Simulation summary

We ran optB88-vdW on Ge2N2S (Cmc21) (remark: doubtful) and found that its orientationally averaged effective hole mass (harmonic average) is 0.954 m_e.
We ran MS0 on In₂N₄ScY (P4mm, tetragonal) and found that its orientationally averaged effective hole mass (harmonic average) is 0.703 m_e.
We ran HLE17 on Mg₄S₄TeZn (Cm, monoclinic) and found that its orientationally averaged effective hole mass (harmonic average) is 0.409 m_e.
When AgAuCs₃I (C2/c, monoclinic) is calculated with GGA-PBEsol (remark: doubtful), the orientationally averaged effective hole mass (harmonic average) is 1.026 m_e.
We ran GGA-PBEsol on Al₂AsSb (Fdd2, orthorhombic) and found that its orientationally averaged effective hole mass (harmonic average) is 0.226 m_e.
We ran rev-vdW-DF2 on an ultrathin sheet of germanium diiodide (P6₃mc, hexagonal) (2 layers) and found that its orientationally averaged effective hole mass (harmonic average) is 1.101 m_e.
We ran GGA-PBEsol on AsLi₉Sb₂ (Immm, orthorhombic) and found that its orientationally averaged effective hole mass (harmonic average) is 0.297 m_e, its polycrystalline shear modulus in the Voigt-Reuss-Hill approximation is 29.54 GPa, its E_VRH is 69.12 GPa, its frequency of the highest optical mode at Γ in the computed cell is 431.5 cm⁻¹, its mixing energy relative to Li₃Sb and Li₃As in the Fm3̄m structure is 4.767 meV/atom and its isotropic Poisson ratio (VRH) is 0.170.
When N₂SSe₂Y₄ (C2/m, monoclinic) is calculated with DFT-LDA, the orientationally averaged effective hole mass (harmonic average) is 0.835 m_e.
We ran GGA-PBEsol on Ba₂Cu₂Se₂Te (P1̄, triclinic) (remark: doubtful: it relaxed to a cell whose proportions differ from the given one's by over 8%) and found that its orientationally averaged effective hole mass (harmonic average) is 0.368 m_e.
We ran SG4 on RbZnInAs2 (C2/m) and found that its orientationally averaged effective hole mass (harmonic average) is 0.579 m_e.
We ran r2SCAN+D3(BJ) on an ultrathin sheet of Mo₃Se₄Te₄W (Cm, monoclinic) (2 layers) (remark: doubtful) and found that its orientationally averaged effective hole mass (harmonic average) is 1.607 m_e.
When an ultrathin sheet of F₂O₆P₂Ti (P3̄m1, trigonal) (3 layers) is calculated with rVV10, the orientationally averaged effective hole mass (harmonic average) is 1.339 m_e.